Calculations on the etch step (*CH2)Si(CH3)3 + HF(g) → *CH3 + SiF(CH3)3(g) (HF breaking the last Si-C back bond) on α-cristobalite SiO2(101) with 4.9 single silanols per nm² (1.63 nm² cell) with HSE06-D3(BJ)//r2SCAN+rVV10 (remark: r2SCAN+rVV10 missed its lab check on barriers) yield a barrier height ΔE‡ above the adsorbed pre-reaction complex of 1.53 eV, a transition state energy E_TS referenced to the free reactants of 0.91 eV and an E_a,rev (from adsorbed products) of 2.66 eV. With HSE06 on r2SCAN geometries, we obtain for an In atom (bonded to 4 O; to 5 O without the defect; 2.33 Å from the defect) at an O vacancy (charge 0; the missing O was bonded to 4 In; nearest metals In at 1.9 Å, In at 2.3 Å, In at 2.6 Å, In at 2.6 Å and In at 2.8 Å) in non-crystalline In–Ga–Zn oxide with [In]:[Ga]:[Zn] = 3:1:1 (remark: such values missed their lab check, which had only other elements; a learned potential made the glass; it may ionize in a larger cell) a quadrupole coupling constant C_Q of ¹¹⁵In of -368 MHz. With r2SCAN+rVV10, we obtain for the reaction Si-H* + SiH3(NiPr2) → Si-NiPr2* + SiH4 (ligand's swap with surface hydrogen) on H:Si(100)-2×1 with both atoms of every dimer singly terminated (slab area 1.18 nm² per cell) (remark: not checked against measurements) a ΔE_ads of the pre-reaction complex (negative when bound) of -0.46 eV, an energy of reaction ΔE_r (reactants and products both separated) of 0.40 eV, an overall reaction energy at the most favourable site found (isolated reactants → isolated products) of -0.29 eV, a reaction energy from isolated reactants to adsorbed products (before desorption) of 0.19 eV and an energy change on desorption of the product molecule (adsorbed → gas) of 0.21 eV. Calculations on the gas-phase reaction Al(CH₃)(OH)₂ + H₂O → Al(OH)₃ + CH₄ with ωB97M-V//ωB97X-D3(BJ) (remark: this method missed its lab check on activation energies) yield a H(TS) − H(separated reactants) at 298 K on the singlet (S = 0) surface of -2.7 kJ mol⁻¹. With DFT-r2SCAN, we obtain for an In atom (bonded to 4 O and 1 H; to 5 O without the defect; 2.03 Å from the defect) at an O vacancy with one H 4.3 Å away (charge -1; as H on metal; the missing O was bonded to 1 In and 2 Ga; the metals nearest to the vacant site are Ga at 1.6 Å, Ga at 1.7 Å, In at 1.8 Å, Ga at 2.7 Å and Ga at 4.2 Å) in indium gallium oxide (amorphous, 1 In per 1 Ga) (remark: such values missed their lab check, which had only other elements; a learned potential made the glass; metals trap two of the electrons, and in HSE06 such forms are almost never as stable as charge +1; the sign means little, as η is near 1) a quadrupole coupling constant C_Q of ¹¹⁵In of 106 MHz and an EFG asymmetry parameter η of 0.94. With RPBE, we obtain for the fluorine-arsenic pair (Fᵢ–As_Ge) in alpha-Ge (trigonal C_3v center with net charge 0, cell parameters taken from experiment) (remark: the cell may be too small) a shortest F–Ge bond length at the defect (64-site supercell, single k-point) of 2.078 angstrom. With DFT-HSE06, we obtain for an yttrium substitutional on hafnium (YHf) in ordered Hf₀.₅Zr₀.₅O₂ (space group Pc, No. 7) (polar orthorhombic phase, Hf and Zr in alternate (001) planes, charge 0, spin 1/2, about C1 symmetry, nucleus: Zr with 7 O at 2.03 to 2.29 Å, 2.29 Å from the atom with the most spin) (remark: a lower, rearranged state exists; the defect's images may have set the spin's place; the isotropic part is numerically unsure by about 3 MHz; the isotropic part lacks core polarization) a ⁹¹Zr principal hyperfine coupling constant of smallest magnitude of 3.55 MHz, a ⁹¹Zr principal hyperfine coupling constant of intermediate magnitude of 5.08 MHz and a ⁹¹Zr hyperfine interaction tensor eigenvalue of greatest magnitude of 5.50 MHz. With HSE06 at r2SCAN's lattice, we obtain for Si on Zr's site in monoclinic ZrO2 (space group P21/c) (charge -1, C1 symmetry, local vibrational mode: the 2nd highest of 2, mainly a stretch of O-Si) (remark: its lab check passed, but had no case like this; may lie within the host's longitudinal optical band) a mode frequency (harmonic) of 859 cm⁻¹. With r2SCAN molecular dynamics, we obtain for one impact of a neutral 25 eV Ar atom on clean m-HfO₂(-111) (angle of incidence 75° (normal = 0°), 1.67 Å from Hf 0.9 Å below the top and 1.94 Å from O 0.4 Å below the top, 0 K) (remark: not checked against measurements; one trajectory, not a mean) a number of target bonds broken and not re-formed of 0.00. Calculations on the surface reaction Si₂Cl₆(a) → SiCl₂SiCl₃(a) + Cl(a) on the Si termination of tetragonal MoSi₂(112) in the presence of 6.5 preadsorbed Cl atoms per nm² (cell cross-section 1.24 nm^2) with r2SCAN+rVV10//rev-vdW-DF2 (remark: the same calculation in rev-vdW-DF2 missed its lab check on clean surfaces' barriers; the saddle has no imaginary mode on a rigid slab; the surface itself rearranges; the layer rearranges into a higher form than its reference, and a lower one may exist; may include a further rebuilding of the surface; the barrier may be too low, as DFT didn't follow the whole path) yield an E_a,app (from the gas-phase reactant) of 1.21 eV. Calculations on a C atom (in a molecule with no bond to the surface; bonded to 2 H, C and Ru; one of 2 alike) of intact adsorbed (2,4-dimethylpentadienyl)(ethylcyclopentadienyl)ruthenium on amorphous Al₂O₃ surface at a coverage of 7.2 OH per nm² (θ = 0.90 nm⁻²) with PBEsol ΔSCF on r2SCAN+rVV10 geometries (remark: not checked against measurements; one small patch, and a learned potential made the glass; the surface is metastable, as it has a lower form) yield a core-level C 1s binding-energy shift (relative to C bonded to 2 H, C and Ru in gaseous Ru(EtCp)(dmpd)) of -0.32 eV. Calculations on Cl on Se's site beside a vacancy of Se across the layer in free-standing monolayer 2H-MoSe₂ with r2SCAN+rVV10 yield a charge state with the lowest formation energy at midgap E_F of 0.00 e.